Computed values

Calculations on C18H16N2O4 (space group P-1, No. 2) (at 4.5 GPa) with EV93 yield a hole effective mass mh* harmonically averaged over directions of 4.608 m_e.